Computed values

When AgAu4Pd (space group No. 12) is calculated with DFT (r2SCAN), the orbital-resolved DOS at E_F for Pd 4d (eV⁻¹ per Pd atom) is 0.29, the orbital-resolved DOS at E_F for Ag 4d (eV⁻¹ per Ag atom) is 0.042 and the orbital-resolved DOS at E_F for Au 5d (eV⁻¹ per Au atom) is 0.077.
When MgPd8Sn2 (space group No. 71) is calculated with DFT (r2SCAN), the average volume of magnesium atoms by Bader partitioning is 5.5 Å^3, the average volume of palladium atoms by Bader partitioning is 18.1 Å^3 and the average volume of tin atoms by Bader partitioning is 15.5 Å^3.
We ran DFT (r2SCAN) on Mg7In4 (space group P-6m2) and found that its interband ε_2 at 0.5 eV is 57, its interband ε_2 at 0.75 eV is 37, its interband ε_2 at 1 eV is 29, its interband ε_2 at 1.25 eV is 27, its interband ε_2 at 1.5 eV is 44 and its interband ε_2 at 2 eV is 42.
When strontium tin oxide (SrSnO3) (space group No. 167) is calculated with DFT (r2SCAN), the average volume of strontium atoms by Bader partitioning is 16.1 Å^3, the average volume of tin atoms by Bader partitioning is 9.5 Å^3 and the average volume of oxygen atoms by Bader partitioning is 13.6 Å^3.
We ran DFT (r2SCAN) on CeCuOS (space group No. 129) and found that its magnetic moment is 0.25 μB per atom.
We ran r²SCAN+rVV10 on 1T-hafnium(IV) telluride and found that its resistivity–mean free path product along the worst axis is 464 ×10⁻¹⁶ Ω m².
We ran DFT (r2SCAN) on GaN3Zr4 (space group No. 194) and found that its principal EFG component V_zz at the Ga site is -16.0 ×10²¹ V/m², its asymmetry parameter of the electric field gradient at Ga is 0.00, its absolute value of eQV_zz/h at the gallium nucleus is 66.3 MHz and its highest nuclear quadrupole resonance frequency of gallium is 33.2 MHz.
We ran DFT (r2SCAN) on AgAl2Y5 (space group No. 140) and found that its interband ε_2 at 0.5 eV is 92, its interband ε_2 at 0.75 eV is 48, its interband ε_2 at 1 eV is 39, its interband ε_2 at 1.25 eV is 33, its interband ε_2 at 1.5 eV is 22 and its interband ε_2 at 2 eV is 9.2.
When AlGe3Y4 (space group No. 25) is calculated with DFT (r2SCAN), the real part of the relative permittivity at 633 nm is 8.1 and the optical dielectric constant (imaginary part, 633 nm) is 12.
We ran r²SCAN+rVV10 shifted to the HSE06 gap on magnesium hexafluoroarsenate (Mg(AsF6)2) (space group No. 2) and found that its n(0) is 1.44, its high-frequency dielectric constant ε_∞ is 2.07, its index of refraction at 589 nm is 1.45, its double refraction at long wavelengths is 0.002, its double refraction for 589 nm light is 0.001 and its Abbe coefficient is 100.
When Ga4Pd3SnSr2 (space group No. 115) is calculated with DFT (r2SCAN), the width of the hyperbolic frequency range is 0.00 eV and the average interband dielectric loss factor ε″ over the 800–2500 nm band is 39.
We ran DFT (r2SCAN) on Cu6CmO8Cl (space group No. 225) and found that its total magnetization is 7 μB per formula unit, its saturation magnetic polarisation J_s is 0.41 T and its spin polarization of the density of states at the Fermi level is 89 %.
We ran DFT (r2SCAN) on Ba5Br2O9Os2 (space group No. 194) and found that its theoretical band gap is 1.32 eV.
When C2S3Sc6Se (space group No. 12) is calculated with DFT (r2SCAN), the 400–700 nm absorption cross section per volume of a sphere in water in the small-particle limit is 9.8 μm²/μm³ and the 700–1350 nm absorption cross section per volume of a sphere in water in the small-particle limit is 14 μm²/μm³.
We ran DFT (r2SCAN) on SrZn (space group No. 63) and found that its bulk modulus K is 26 GPa.
We ran DFT (r2SCAN) on LaMg4Pd2 (space group No. 65) and found that its real part of the relative permittivity at 633 nm is -13 and its optical dielectric constant (imaginary part, 633 nm) is 11.
We ran r²SCAN shifted to the HSE06 gap on Ba3Gd4O9 (space group R3) and found that its n(0) is 1.96, its high-frequency dielectric constant ε_∞ is 3.84, its index of refraction at 589 nm is 2.00, its double refraction at long wavelengths is 0.013, its double refraction for 589 nm light is 0.016 and its Abbe coefficient is 35.
When C2H3KN4O4 (space group P21/c) is calculated with r²SCAN + spin-orbit coupling, the spin splitting of the valence band is 0.00 meV, the coefficient α of the SOC-induced valence-band spin splitting is 0.00 eV Å, the conduction-band spin splitting Δ_c is 0.00 meV and the spin-splitting parameter α of the conduction band is 0.00 eV Å.
We ran r²SCAN+rVV10 on C3H10BaNO9P3 (space group No. 2) and found that its energy above the hull (EAH) is 116 meV atom⁻¹, its cohesive energy E_c is 4.65 eV per atom and its ρ is 2.71 g/cc.
We ran DFT (r2SCAN) on O6SbSrTa (space group No. 163) and found that its C11 is 237 GPa, its C12 is 118 GPa, its C13 is 53.9 GPa, its C33 is 99.6 GPa, its C44 is 39.1 GPa and its C15 is 15.7 GPa.
When BaAg2GeSe2S2 (space group Fmm2) is calculated with r²SCAN + spin-orbit coupling, the spin splitting of the valence band is 0.00 meV, the coefficient α of the SOC-induced valence-band spin splitting is 0.08 eV Å, the conduction-band spin splitting Δ_c is 0.00 meV and the spin-splitting parameter α of the conduction band is 0.10 eV Å.
When Y2RhIr4B4 (space group Fmmm) is calculated with DFT (r2SCAN), the CIE 1976 lightness is 76, the a* (CIELAB colour) is -2, the CIELAB b* (+ yellow, − blue) is 4 and the C* value in CIELAB color space is 4.
When Bi2CaO6Sc (space group No. 146) is calculated with DFT (r2SCAN), the slope of E_g versus pressure is 16.5 meV/GPa, the theoretical hydrostatic deformation potential of the gap (dE_g/dlnV) is -1.80 eV, the theoretical derivative of the smallest direct gap with respect to ln V is -0.26 eV, the normalized volume derivative of the magnetic moment, (V/M)(dM/dV) is 0.15 and the bulk modulus of elasticity is 109 GPa.
We ran DFT (r2SCAN) on CaYAg6 (space group C2/m) and found that its 4d orbital population per Y atom (occupied states) is 2.3, its yttrium 4d band centre (filled states only, Fermi level at zero) is -2.35 eV, its 4d orbital population per Ag atom (occupied states) is 9.8 and its silver 4d band centre (filled states only, Fermi level at zero) is -5.01 eV.
We ran r²SCAN+rVV10 shifted to the HSE06 gap on AtBr5Zr2 (space group No. 38) and found that its n(0) is 2.88, its high-frequency dielectric constant ε_∞ is 8.31, its double refraction at long wavelengths is 1.932, its double refraction for 589 nm light is 1.460, its energy at which direct absorption first reaches 1 per micrometre is 1.09 eV and its theoretical absorption threshold measured from the band-gap energy is 0.29 eV.
We ran r²SCAN+U on NbO8SrV2 (space group No. 164) and found that its atomic volume is 15.2 Å³/atom.
When Cu4Ge2Mn3 (space group No. 189) is calculated with DFT (r2SCAN), the CIE 1976 lightness is 79, the a* (CIELAB colour) is 0.00, the CIELAB b* (+ yellow, − blue) is 4 and the C* value in CIELAB color space is 4.
We ran DFT (r2SCAN) on Mg16AuZn12 (space group Cm) and found that its 5d orbital population per Au atom (occupied states) is 9.8, its gold 5d band centre (filled states only, Fermi level at zero) is -5.33 eV, its 3d orbital population per Zn atom (occupied states) is 10 and its zinc 3d band centre (filled states only, Fermi level at zero) is -7.68 eV.
We ran r²SCAN+rVV10 on InS4Sr2 (space group No. 2) and found that its atomic volume is 25.1 Å³/atom.
We ran r²SCAN+rVV10 on GeP (space group P-3m1) and found that its onset of interband transitions is 1.73 eV, its solar absorptance α_s (opaque) is 65 %, its luminous transmittance T_lum for a 10 nm thin film is 45 %, its width of the hyperbolic frequency range is 0.00 eV and its average interband dielectric loss factor ε″ over the 800–2500 nm band is 0.12.
We ran r²SCAN+rVV10 on Cs2SiTe2S (space group C2/m) and found that its principal EFG component V_zz at the Si site is -2.40 ×10²¹ V/m², its asymmetry parameter of the electric field gradient at Si is 0.92, its principal EFG component V_zz at the S site is -13.1 ×10²¹ V/m², its asymmetry parameter of the electric field gradient at S is 0.51, its absolute value of eQV_zz/h at the sulfur nucleus is 22.0 MHz and its highest nuclear quadrupole resonance frequency of sulfur is 11.5 MHz.
When KTi(SO4)2·H2O (space group No. 11) is calculated with r²SCAN+U, the electron effective mass for density of states calculations is 5.9 m0, the N_c at 300 K is 3.6e+20 per cm³, the energy of the next same-spin conduction band above the lowest conduction band is 0.01 eV, the energy of the opposite-spin conduction band minimum above the CBM is 0.65 eV, the hole effective mass m_h* is 16 m0 and the effective hole mass for density of states calculations is 13 m0.